{"formula": "Mn₂NaSbS", "sg": "#99", "xc": "r2SCAN meta-GGA", "volume [Å³/atom]": 25.1}
{"formula": "ScBiK₂O₄", "sg": "#12", "xc": "r2SCAN meta-GGA", "volume [Å³/atom]": 15.5}
{"formula": "ErSeI", "sg": "#59", "xc": "vdW-DF-cx", "remark": "4f levels left out", "calculated band gap [eV]": 2.01}
{"formula": "Y₂C₂BrF", "sg": "#12", "xc": "r2SCAN+rVV10", "spin polarisation of the current, negative for the minority spin [%]": 0.0, "root-mean-square Fermi velocity [10⁵ m/s]": 7.12, "lowest plasma frequency of any direction [eV]": 0.31, "resistivity times mean free path [10⁻¹⁶ Ω m²]": 23.5, "resistivity times mean free path, along the best axis [10⁻¹⁶ Ω m²]": 11.3, "highest plasma frequency of any direction [eV]": 5.89}
{"formula": "YPd2Al", "sg": "P63/mmc", "xc": "r2SCAN meta-GGA", "phonon-limited resistivity at 300 K along the best direction in r2SCAN [μΩ cm]": 14.33}
{"formula": "Ti₅La₅KO₁₈", "sg": "#146", "case": "(0001) slab", "xc": "r2SCAN meta-GGA", "surface energy [J/m2]": 0.91}
{"formula": "Zn₃Y₂P₄", "sg": "#194", "xc": "r2SCAN meta-GGA", "energy above competing phases [meV/atom]": 1}
{"formula": "1T-HfTe2", "sg": "P-3m1", "xc": "PBE with spin-orbit coupling", "band gap by PBE with spin-orbit coupling [eV]": 0.00}
{"formula": "Sc₂YSe₃Cl₃", "sg": "#59", "xc": "r2SCAN+rVV10", "formation energy [eV/atom]": -2.26}
{"formula": "MoTiHg₃O₂F₈", "sg": "#4", "xc": "r2SCAN meta-GGA", "formation energy [eV/atom]": -2.41}
{"formula": "YCsO₂", "sg": "#194", "xc": "a calculation of effective masses (r2SCAN on HSE06's structure, without spin-orbit coupling)", "distance from the holes' edge to the other spin's [eV]": 0.00}
{"formula": "tungsten tetrachloride oxide (WOCl₄)", "sg": "#75", "xc": "r2SCAN+D4", "density [g/cm³]": 3.38, "energy above competing phases [meV/atom]": 23, "measured": "WOCl4 (tetragonal, I4): density 3.95 g/cm³"}
{"formula": "BaAu2Si2", "sg": "I4/mmm", "xc": "r2SCAN meta-GGA", "volume [Å³/atom]": 21.3}
{"formula": "alpha-strontium metatantalate", "xc": "r2SCAN meta-GGA", "net magnetic moment [μB/atom]": 0.00}
{"formula": "Be₂CuSc", "sg": "#166", "xc": "anisotropic Eliashberg theory in r2SCAN", "superconducting temperature by anisotropic Eliashberg theory in r2SCAN [K]": 1.0}
{"formula": "LuK₂F₅", "sg": "#63", "xc": "r2SCAN+rVV10", "remark": "without LO-TO splitting", "highest zone-center phonon frequency [cm-1]": 477}
{"formula": "CoLi₂O₃", "sg": "#70", "xc": "r2SCAN+U", "density [g/cm³]": 4.22, "energy above competing phases [meV/atom]": -9}
{"formula": "PtMgGe", "sg": "#216", "case": "wavelength: 532, thickness: 10", "xc": "PBEsol, for the best-conducting or the mean polarisation", "remark": "above a zero of ε1 at 2.71 eV that is too damped to count", "energy of the lowest plasmon for the best-conducting or the mean polarisation [eV]": 15.87}
{"formula": "Li₂KP", "sg": "#59", "xc": "r2SCAN meta-GGA", "net magnetic moment [μB/atom]": 0.00}
{"formula": "Sr3RhSi", "sg": "P4/nmm", "xc": "DFT (PBEsol)", "volume [Å³/atom]": 34.4}
{"formula": "GaZnON", "sg": "#31", "xc": "r2SCAN+rVV10", "lowest optical vibration at Γ [cm⁻¹]": 109, "highest vibration at Γ, with the longitudinal shift [cm⁻¹]": 721, "mean frequency of the polar vibrations [cm⁻¹]": 389}
{"formula": "Hf3InN", "sg": "Cmcm", "xc": "r2SCAN+rVV10", "density [g/cm³]": 12.60, "energy above competing phases [meV/atom]": -34, "cohesive energy [eV/atom]": 6.51, "states at Fermi level [per eV per atom]": 0.41}
{"formula": "PaLaO₄", "sg": "#166", "xc": "r2SCAN meta-GGA", "volume [Å³/atom]": 14.2}
{"formula": "MgPbNa₂O₄", "sg": "#10", "xc": "PBEsol, with polar phonons by Feynman's polaron", "mass of the electrons' large polaron [mₑ]": 0.385}